Rb$_{2}$AgRhCl$_{6}$, (10$\bar{1}$0)-cut slab, about 12 Å thick (on the ordered crystal's own axes), with K for the outermost Rb by GGA-PBEsol -> mean nearest-neighbour (NN) spacing 2.544 Å, thickness between the outermost atoms 9.753 Å, d$_{NN}$ between a substituted site and the rest of the film 3.101 Å
(100)-oriented CaZn$_{3}$Al surface (I4mm), 10.4 Å film by r²SCAN -> mean nearest-neighbour (NN) spacing 2.634 Å, film thickness t from the outermost nuclear positions 9.066 Å, shortest nearest-neighbor distance 2.462 Å
SrPd$_{2}$Si$_{2}$, (100)-cut slab, about 8 Å thick, with Zn for the outermost Pd by GGA-PBEsol -> mean nearest-neighbour (NN) spacing 2.588 Å, thickness between the outermost atoms 6.506 Å, d$_{NN}$ between a substituted site and the rest of the film 2.427 Å
Mg3Y3Rh2Zn (P-62m), (10-10) surface, 6.4 Å film by r²SCAN -> mean nearest-neighbour (NN) spacing 2.721 Å, film thickness t from the outermost nuclear positions 5.176 Å, shortest nearest-neighbor distance 2.667 Å
MnNb$_{2}$Ge (Ama2) by GGA-PBEsol -> mean nearest-neighbour (NN) spacing 2.500 Å, lattice parameter along the a axis 4.969 Å, b lattice parameter 6.915 Å, c-axis length 6.875 Å, mean nearest-neighbour (NN) distance of manganese for a coordination number of 14 2.848 Å, mean nearest-neighbour (NN) distance of niobium for a coordination number of 14 2.853 Å
(11$\bar{2}$0)-oriented dipotassium ditelluride surface (P6$_{3}$/mmc), 5.6 Å film by HSE -> mean nearest-neighbour (NN) spacing 3.091 Å, film thickness t from the outermost nuclear positions 3.172 Å, shortest nearest-neighbor distance 2.793 Å
TiPd8 (I4/mmm), (001) surface, 3.9 Å film by r²SCAN -> mean nearest-neighbour (NN) spacing 2.571 Å, film thickness t from the outermost nuclear positions 2.142 Å, shortest nearest-neighbor distance 2.506 Å
(100)-oriented Cd$_{4}$SSe$_{2}$Te surface (I$\bar{4}$2m), 15.3 Å film by HSE -> mean nearest-neighbour (NN) spacing 2.563 Å, film thickness t from the outermost nuclear positions 13.18 Å, shortest nearest-neighbor distance 2.393 Å
(10$\bar{1}$0)-oriented Sr$_{3}$RhIn$_{3}$Sn$_{2}$ surface (P$\bar{6}$2m), 6.7 Å film by r²SCAN -> mean nearest-neighbour (NN) spacing 3.029 Å, film thickness t from the outermost nuclear positions 5.356 Å, shortest nearest-neighbor distance 2.955 Å
(010)-oriented NiCu$_{5}$Al$_{4}$ surface (Cm), 8.1 Å film by r²SCAN -> mean nearest-neighbour (NN) spacing 2.413 Å, film thickness t from the outermost nuclear positions 6.276 Å, shortest nearest-neighbor distance 2.335 Å
(100)-oriented In$_{3}$Ga$_{2}$PSb$_{4}$ surface (Imm2), 8.8 Å film by r²SCAN -> mean nearest-neighbour (NN) spacing 2.648 Å, film thickness t from the outermost nuclear positions 8.182 Å, shortest nearest-neighbor distance 2.336 Å
RuCoCu2Al6 (P3m1), (11-20) surface, 4.1 Å film by r²SCAN -> mean nearest-neighbour (NN) spacing 2.410 Å, film thickness t from the outermost nuclear positions 2.296 Å, shortest nearest-neighbor distance 2.327 Å
(100)-oriented Li$_{2}$AgAsS$_{4}$ surface (I$\bar{4}$2m), 13.9 Å film by HSE -> mean nearest-neighbour (NN) spacing 2.252 Å, film thickness t from the outermost nuclear positions 13.99 Å, shortest nearest-neighbor distance 2.122 Å
NaAlI4 (I-4), (100) surface, 10.7 Å film by HSE -> mean nearest-neighbour (NN) spacing 2.636 Å, film thickness t from the outermost nuclear positions 9.892 Å, shortest nearest-neighbor distance 2.520 Å
(110)-oriented MgYHgTl surface (F$\bar{4}$3m), 15.3 Å film by GGA-PBEsol -> mean nearest-neighbour (NN) spacing 3.074 Å, film thickness t from the outermost nuclear positions 13.49 Å, shortest nearest-neighbor distance 3.000 Å
(100)-oriented Ga$_{5}$As$_{3}$Sb$_{2}$ surface (I$\bar{4}$m2), 8.3 Å film by HSE -> mean nearest-neighbour (NN) spacing 2.491 Å, film thickness t from the outermost nuclear positions 7.346 Å, shortest nearest-neighbor distance 2.426 Å